[scalar-relativistic r2SCAN] pair of neutral Cr and Ta atoms in vacuum, lowest-energy electronic state found: relative energy E_rel of the second-lowest vs. the lowest electronic configuration found at 0.7 Å = 0.56 eV, relative energy E_rel of the second-lowest vs. the lowest electronic configuration found at 1.5 Å = 0.62 eV, relative energy E_rel of the second-lowest vs. the lowest electronic configuration found at 1.8 Å = 0.21 eV, relative energy E_rel of the second-lowest vs. the lowest electronic configuration found at 2 Å = 0.55 eV
[RPBE ΔSCF on r2SCAN+rVV10 geometries] pristine ruthenium (0001) substrate, C atom (in CO; bonded to O, and to 3 Ru of the surface) of the adsorbed product of the step Ru(dmbd)(CO)3 → Ru(dmbd)(CO)2* + CO* (dmbd = 2,3-dimethylbutadiene), θ = 0.99 nm⁻² (remark: not checked against measurements; the product may have lower forms): C 1s core-level shift (CLS), vacuum-referenced by adding the adsorbate-free surface's work function, from the C with bonded neighbors O and Ru in gaseous Ru(dmbd)(CO)₃ = -2.87 eV
[ωB97M-V//ωB97X-D3(BJ)] the gas-phase dissociative electron attachment e⁻ + Rh(MeCp)(cod) → Rh(MeCp)⁻ + cod, cod: 1,5-cyclooctadiene (remark: not checked against measurements): minimum energy thermochemically required for the reaction at 0 K = 2.96 eV
[rev-vdW-DF2] an antiparallel bilayer of ZrS2 on H-MoTe2 in AbA BaC stacking, sites lettered from the bottom, anions in capitals, strained to a common lattice (remark: not checked against measurements; rough, as the gap is nearly or fully closed): absolute VBM position (referenced to the vacuum above) = -5.603 eV, conduction band minimum relative to the top vacuum level = -5.607 eV
[r2SCAN-D4/SMD//B3LYP-D4 with no outer waters and a literature proton hydration energy] acid dissociation [In(C₅H₇O₂)(H₂O)₄]²⁺ ⇌ [In(C₅H₇O₂)(OH)(H₂O)₃]⁺ + H⁺ in water, ligand, in any protonation state: acetylacetonate (remark: the same calculation in ωB97M-V/SMD missed its lab check; the method's mean absolute error on like measurements is 4.0 log units; a structure keeps a stray imaginary mode): pK_a at 25 °C = 1.2
[LDA] wurtzite-type Al₀.₆₇Sc₀.₃₃N with boron substituted on 8.33% of the cation sites, film orientation (0001), +1% biaxial strain, Al₂₈Sc₁₆B₄N₄₈ simulation cell, one quasi-random structure (remark: not checked against measurements): basal-plane static dielectric constant at fixed strain = 10.65, ε_33^S (static) = 18.65
[r2SCAN+rVV10] vacuum-separated HfO₂ (1̄11) slab containing 2 cation layers and constructed from the monoclinic structure (space group P21/c), in-plane lattice: relaxed, reference area: as cut, surfaces: bare (remark: not checked against measurements): lower principal in-plane strain from the bulk's lattice (positive if tensile) = -3.26 %, higher principal in-plane strain from the bulk's lattice (positive if tensile) = -2.32 %, energy gained by relaxing the in-plane lattice = 57.0 meV per cation
[PBE0-D3(BJ)/SMD//B3LYP-D4] Sn–O bond cleavage in Sn(OH)₃-OSn(OH)₂CH₃ (tin-oxo photoresist cluster model) by HF in aqueous solution, extra explicit waters: 3, etchant: 1 M, path: new group binds to the metal first (remark: this method missed its lab check; rough, as its top isn't a saddle; the metal has fewer neighbors than in many solids, so may react far more easily than its film; the metal may hold too few waters; ωB97M-V's barriers on metals are below measured ones; forms with a further bridge, which can be much lower, were left out): Gibbs free energy barrier at 25 °C (largest rise from the reactants or any preceding minimum) = 33.4 kJ mol⁻¹, lg(k/s⁻¹) per bond from Eyring theory at 25 °C and c(etchant) = 1 mol/L = 6.9
[r2SCAN] S at the Σ13 (510)[001] symmetric tilt grain boundary in bcc Mo, most stable site, solute coverage of 1 atom per 0.76 nm²: r_min(S–Mo) measured from the solute = 2.40 Å, atoms-in-molecules (AIM) charge of the S solute atom = -1.33 e, Voronoi volume of the S solute = 12.3 Å3
[r2SCAN] InGaZnO₄ in the amorphous state, O atom (bonded to 1 Ga and 2 Zn; 3.42 Å from the defect) at interstitial H (charge -1; as H on metal; nearest metals Zn at 1.7 Å, Ga at 1.7 Å, Zn at 2.7 Å, Ga at 3.2 Å and Ga at 3.2 Å) (remark: such values missed their lab check; a learned potential made the glass; usually not the lowest form at this charge): ¹⁷O NMR quadrupolar coupling parameter C_Q = 5.40 MHz, asymmetry parameter of the nuclear quadrupole interaction = 0.34
[RPBE//r2SCAN+rVV10] clean (111) surface of copper, inhibitor layer of benzotriazole (bound by benzotriazole → C6H4N3* + ½ H2), 1.48 nm² supercell (remark: r2SCAN+rVV10 missed its lab check on layers' densities and losses): maximum coverage before sites run out or added molecules gain over 0.7 eV less than the first = 4.0 molecules per nm²
[r2SCAN+rVV10] •N=Si2 center near the Si₃N₄ interface with polar Al₀.₂₅Ga₀.₇₅N surfaces, 1.8 Å into the amorphous Si3N4 from interface 2, the N face, (000-1), of Al0.25Ga0.75N against Si3N4, total charge 0, reaction: among the atoms of N• + H2, a step that breaks N-H and N-H and forms N-Si, N-H and Si-H (remark: one path at one site in one model; the products have a lower arrangement; not checked against measurements): reaction energy, ΔE = 1.80 eV
[r2SCAN+rVV10] pseudomorphic Nb film on Au(110): ε_xx = ε_yy relative to fcc (110) at equal atomic volume (positive = tension) = -1.2 %
[r2SCAN-D4//ωB97X-D3(BJ)] the gas-phase dissociative ionization e⁻ + LiF → Li + F⁺ + 2 e⁻ (remark: not checked against measurements): minimum energy thermochemically required for the reaction at 0 K = 23.26 eV
[rev-vdW-DF2//r2SCAN+rVV10] amorphous SiO2 with 4.1 OH per nm², reaction O-H* + InMe3 → O-InMe2* + CH4 (first ligand exchange), 1.45 nm² cell (remark: r2SCAN+rVV10 missed its lab check on barriers; one patch of a glass that a learned potential made): activation energy from the adsorbed state = 0.13 eV, ΔE_TS (vs. separated reactants) = -0.55 eV, reverse activation energy relative to the adsorbed products = 1.38 eV
[CCSD(T)//ωB97X-D3(BJ)] gas-phase DEA channel MoF₄(OH) + e⁻ → MoF₄ + OH⁻ (remark: not checked against measurements; some of this molecule's thresholds have a large triples correction): minimum energy thermochemically required for the reaction at 0 K = 1.63 eV
[transition-state theory on r2SCAN+rVV10] clean (110) surface of tungsten, Mo(CO)6 adsorbed on a full inhibitor layer of (dimethylamino)trimethylsilane (bound by SiMe3(NMe2) → SiC5H14N* + ½ H2; 2.0 per nm²), less one molecule per cell,, 1.48 nm² supercell (remark: not checked against measurements; with estimated vibrations): E_a(molecular desorption, 250 °C) in the Arrhenius rate law = 0.73 eV, log10 of the frequency factor for molecular desorption in s⁻¹ at 250 °C = 19.5, log10 of the rate constant for non-dissociative desorption in s⁻¹ at 150 °C = 10.8, log10 of the rate constant for non-dissociative desorption in s⁻¹ at 250 °C = 12.5
[transition-state theory on ωB97M-V//r2SCAN+rVV10] β-Si₃N₄(0001) with 6.0 OH/nm² and 6.0 NH/nm², reaction Ru(tmm)(CO)3 → Ru(tmm)(CO)2* + CO (Ru(tmm)(CO)3 = tricarbonyl(trimethylenemethane)ruthenium) at a full inhibitor layer of (dimethylamino)trimethylsilane (bound by SiMe3(NMe2) + H* → SiC3H9* + C2H7N; 2.0 per nm²), less one molecule per cell,, 1.50 nm² surface unit cell, gas-phase pressure of 10 Pa (remark: not checked against measurements; the slab has a lower form; with estimated vibrations): −k_B d ln k_des/d(1/T) of the gaseous product at 250 °C = 0.16 eV, log10 of the desorption rate constant of the gaseous product in s⁻¹ at 250 °C = 12.0
[PBE0-D3(BJ)] the gas-phase reaction RhO2 → Rh + O2 (remark: the same calculation in ωB97M-V missed its lab check on main-group barriers): enthalpy of activation at 298 K for a single step = 287.6 kJ mol⁻¹, ΔS‡(298 K, 1 bar), single step = 8 J/(mol K)
[rev-vdW-DF2] Al(Me-amd)(CH3) adsorbed on Al-terminated θ-CuAl2(001) precovered with 8.2 N per nm², 1.46 nm² cell, Me-amd: N,N'-dimethylacetamidinate (remark: this method missed its lab check on clean surfaces; the surface itself rearranges; the search may have missed a lower arrangement of the layer; may include a further rebuilding of the surface): formation energy referenced to solid Al and gas-phase CH₄, NH₃ and H₂ = 1.69 eV
[r2SCAN + a wind-force scattering model] Al8Mo3 (C2/m), jump of one host Mo atom into a neighboring Mo vacancy, 3.68 Å jump with fractional vector 0.09, 0, -0.34, from the 2a Mo site to the 4i Mo site, cell with β = 101° (remark: this method missed its lab check; the scattering model may not suit this case; may be far off, as the crystal has few carriers; another atom leaves its site on the way; the calculated sign isn't robust; its sign is often wrong in transition metals): electromigration wind-force coefficient K, Z*_wind × ρ, with j parallel to the jump vector (negative = force in the direction of electron flow) = 612 μΩ·cm
[r2SCAN-D4//ωB97X-D3(BJ)] dissociative electron ionisation of an isolated WOBr₃ molecule into WOBr₂⁺, atomic bromine and 2 outgoing electrons (remark: not checked against measurements): minimum energy thermochemically required for the reaction at 0 K = 11.67 eV
[HSE06 on r2SCAN+rVV10 geometries] ZnO, layered hexagonal, buckling suppressed by constraint, Mg dopant on 25% of cation sites, zero stress, one Zn₃₆Mg₁₂O₄₈ special quasirandom structure (SQS) (remark: not checked against measurements): energy above the wurtzite phase = 84.8 meV per formula unit
[r2SCAN-D4//ωB97X-D3(BJ)] the gas-phase dissociative ionization e⁻ + SiF(SH) → SiF + SH⁺ + 2 e⁻ (remark: not checked against measurements): minimum energy thermochemically required for the reaction at 0 K = 14.10 eV
[transition-state theory on optB88-vdW//r2SCAN+rVV10] clean TiN(100), reaction Ru(tmm)(CO)3 → Ru(tmm)(CO)2* + CO* (Ru(tmm)(CO)3 = tricarbonyl(trimethylenemethane)ruthenium) at a full inhibitor layer of butanethiol (bound by BuSH → C4H9S* + ½ H2; 5.6 per nm²), 1.78 nm² surface unit cell, gas-phase pressure of 10 Pa (remark: not checked against measurements; from a constrained structure, not a true saddle; its electronic state is in doubt; the final products' energy is unknown; the inhibitors move aside, over an unknown barrier; the reference layer relaxed to a lower form; with estimated vibrations): log10(net TOF / s⁻¹) at 150 °C, without competing reactions = -67.5, log10(net TOF / s⁻¹) at 250 °C, without competing reactions = -55.1, log10(net TOF / s⁻¹) at 350 °C, without competing reactions = -46.6
[PBEsol] wurtzite Al0.67Sc0.33N with La on 16.7% of the cation sites, stress-free, one quasi-random Al24Sc16La8N48 cell (remark: the same calculation in r2SCAN+rVV10 missed its lab check): ε_∞ perpendicular to c = 6.41, optical dielectric constant along the c-axis = 6.58
[ωB97M-V//PBE0-D3(BJ)] gas-phase reaction CH3CH(CH3)NCH2 → CH3CHCH3 + CH2N (remark: not checked against measurements): ΔH_rxn at 298 K = 304.5 kJ mol⁻¹
[scalar-relativistic r2SCAN] pair of neutral Ar and Re atoms in vacuum, lowest-energy electronic state found: highest occupied molecular orbital (HOMO) energy at r = 0.7 Å = -5.90 eV, highest occupied molecular orbital (HOMO) energy at r = 0.8 Å = -5.13 eV, highest occupied molecular orbital (HOMO) energy at r = 0.9 Å = -4.57 eV, highest occupied molecular orbital (HOMO) energy at r = 1 Å = -5.23 eV, highest occupied molecular orbital (HOMO) energy at r = 1.1 Å = -4.54 eV, highest occupied molecular orbital (HOMO) energy at r = 1.2 Å = -4.38 eV
[HSE06 on r2SCAN+rVV10 geometries] N on the O sublattice at the 180° domain boundary on (110) in polar orthorhombic Hf₀.₅Zr₀.₅O₂ (Pca2_1, No. 29), with the tetragonal pattern reversed and the polar layers in register, cations ordered in planes that alternate along c, charge -1, defect at (0.25, 0.75, 0.25) of the non-polar parent's cell, 3-fold O site, one defect per 74 Å² of wall, wall moving with oxygen crossing the cation plane (remark: not checked against measurements; depends on the cell's width; uncorrected for its images' field, which can attract the wall): activation energy for the domain wall to step through the defect (easier direction) = 0.251 eV, E_b (wall step through the defect, harder direction) = 0.385 eV, highest overall energy barrier for domain-wall motion past the defect in the easier direction = 0.403 eV, largest overall uphill energy for the domain wall to get past the defect, harder of the two directions = 0.404 eV
[HSE06] cubic In₂O₃, indium-site zinc (Zn_In), charge 0, spin 1/2, on the In site with 6 O at a mean 2.19 Å, about C2 symmetry, nucleus: Zn with 6 O at 2.10 to 2.20 Å, part of the defect, 2.1 Å from the atom with the most spin (remark: a lower, rearranged state exists): C_Q(⁶⁷Zn) = -6.13 MHz, nuclear quadrupole coupling asymmetry η = 0.62, ∫(ρ↑ − ρ↓) dV over the atom's Voronoi cell = 0.005 electrons, N_s↑ − N_s↓ in the atom's PAW sphere = -0.011 electrons, p-orbital spin population in the atom's PAW sphere = -0.008 electrons, d-orbital spin population in the atom's PAW sphere = 0.026 electrons
[HSE06] HfO₄Zr (Pc), hafnium-site zinc (Zn_Hf), chemically ordered alloy, most stable configuration at every charge state (remark: a doubtful state; not checked against measurements): transition level ε(0/2−) measured from the VBM = 1.41 eV, linear pressure coefficient of ε(0/-2) − E_VBM = -4 meV/GPa, d[E_C − ε(0/-2)]/dP = 15 meV/GPa
[ωB97M-V/SMD//B3LYP-D4 with 12 explicit outer waters and a learned potential's vibrations] aqueous conversion of [Fe(C4H3O6)(H2O)3] (octahedral, sextet, ligand bound by 1 alcohol O and 2 carboxyl O, protonated at alcohol O) to [Fe(C4H4O6)(OH)(H2O)4] (octahedral, sextet, ligand bound by 1 carboxyl O, protonated at alcohol O ×2), balanced by liquid water; ligand, in any protonation state: L-tartrate (remark: not checked against measurements; unsure by about 10 kJ/mol): standard Gibbs energy change at 25 °C = 15.0 kJ mol⁻¹